When K₃SbSe₄ in R3c is calculated with r²SCAN+rVV10, the density is 3.67 g/cm³, the energy above the lowest-energy combination of other phases is -30 meV atom⁻¹ and the E_coh is 3.07 eV/atom.

We ran r2SCAN on the MgRh₂Sn(331) surface in Fm-3m and found that its workfunction is 4.15 eV.

When Ca₃VO₆ in Cmc2₁ is calculated with r²SCAN, with HSE06's ε∞, the maximum electromechanical coupling coefficient k_t² is 0.8 %, the highest longitudinal piezoelectric g constant is 29.1 mV m/N, the maximum energy harvesting figure of merit e31,f²/ε is 0.8 GPa and the largest squared coupling factor of the thickness-shear mode is 0.7 %.

We ran r²SCAN+rVV10 on AgCd₂AlS₄ in Pmn2₁ and found that its ΔHf is -0.84 eV/atom.

When Y₂ZnTe in Cmcm is calculated with the Boltzmann equation for a metal (on r²SCAN's electron-phonon coupling, with PBEsol's spin-orbit correction), the electron mean free path λ at 300 K (r2SCAN, with any SOC correction) is 3.1 nm, the ρph(300 K) from r2SCAN with any SOC correction is 77.37 μΩ cm, the r2SCAN square-wire resistivity ρ (w = 8 nm, T = 300 K, any SOC correction included) is 84.8 μΩ cm, the Drude relaxation time at 300 K (r2SCAN, with any spin-orbit correction) is 7.5 fs, the maximum-to-minimum directional resistivity ratio is 1.63 and the ρph(300 K) along the most conductive axis is 65.75 μΩ cm.

When SrCrReO₆ in P312 is calculated with Boltzmann equation in r²SCAN, the ratio of coherence conductivity κc to total lattice thermal conductivity κL at 300 K (BTE with the r2SCAN functional) is 3.87 % and the r2SCAN average phonon linewidth-to-frequency ratio at 300 K is 1.8 %.

We ran r2SCAN on the (021) surface of Pd5Te6 in C2/m and found that its γ_surf is 0.29 J m⁻².

When Ho₂AgO₄ in Cmce is calculated with r2SCAN (remark: 4f moments left out), the net magnetization is 0.00 μB/atom.

We ran PBEsol on CrMnB2 in Amm2 and found that its net magnetization is 0.00 μB/atom.

When LiTlPbO₄ in Imma is calculated with HSE06, the calculated direct band gap is 2.04 eV, the calculated Eg (with SOC) is 2.03 eV, the density is 8.05 g/cm³ and the energy above the lowest-energy combination of other phases is 18 meV atom⁻¹.

We ran r2SCAN on the YAlC(111) surface in Cmcm and found that its workfunction is 3.54 eV.

When ilmenite NaSbO₃ in R-3 is calculated with PBEsol, with the gap widened to HSE06's, the optical dielectric constant ε∞ with the gap opened to match HSE06 is 3.0 and the ε_static (Eg widened to the HSE06 value) is 7.4.

We ran r²SCAN+rVV10 on CuInSiS₄ in I-4 and found that its cell volume per atom is 21.4 Å^3/atom.

When Ba₂BiNbO₆ in C2/m is calculated with r²SCAN+rVV10, the net magnetization is 0.00 μB/atom.

We ran Boltzmann equation in r²SCAN on LaOS in Cmce and found that its ratio of coherence conductivity κc to total lattice thermal conductivity κL at 300 K (BTE with the r2SCAN functional) is 4.37 %, its κL,max/κL,min at 300 K (r2SCAN, BTE) is 1.84, its κ_lat along the lowest-conductivity axis (T = 300 K, r²SCAN) is 3.84 W m-1 K-1, its mean ratio of phonon line width to phonon frequency at 300 K (DFT-BTE, r2SCAN) is 2.03 % and its direction-averaged lattice contribution to the thermal conductivity at 300 K from Boltzmann transport theory at the r2SCAN level is 5.94 W m-1 K-1.

When CaPd₄P₂ in P4₂/mnm is calculated with linear response in PBEsol, the dimensionless e-ph coupling constant is 0.47.

When Bi2RuO6 in P42/mnm is calculated with r2SCAN, the net magnetization is 0.00 μB/atom.

We ran HSE06 on Gd₂ZrO₅ in C2/c and found that its maximum phonon frequency ω_max at Γ (HSE06, no NAC) is 735 cm⁻¹, its integrated molar absorption coefficient of the strongest IR line at the HSE06 level is 1228 km/mol per formula unit, its volume-normalised total infrared band strength at the HSE06 level is 73.07 km/mol per Å³, its HSE06 IR intensity ratio I_max/ΣI is 15 % and its wavenumber of the most intense infrared band calculated with HSE06 is 416 cm⁻¹.

We ran r2SCAN on CaYZn₁₀ in Pmmm and found that its calculated energy gap is 0.00 eV.

When MgHgO2 in R-3m is calculated with an optimally tuned hybrid with spin-orbit coupling, the calculated energy gap is 3.61 eV.

When MgHfO₃ in R-3 is calculated with r2SCAN, the density is 7.27 g/cm³, the energy above the lowest-energy combination of other phases is 56 meV atom⁻¹ and the E_coh is 6.73 eV/atom.

When SrLaFeSnO₆ in Pc is calculated with r²SCAN+U, the piezoelectric charge coefficient d33 along the direction of its maximum is 1.9 pC/N, the maximum longitudinal piezoelectric constant e33 is 0.40 C/m², the highest e31,f of a substrate-clamped film is 0.32 C/m², the hydrostatic piezoelectric charge coefficient is 0.8 pC/N and the max. piezoelectric shear coefficient d_shear is 2.79 pC/N.

When the Ag₃TaTe₄(310) surface in P-43m is calculated with r²SCAN+rVV10 (remark: may be polar), the γ_surf is 0.52 J m⁻².

When Na₆GaGe₂ in C2/m is calculated with r²SCAN+rVV10, the cell volume per atom is 27.1 Å^3/atom.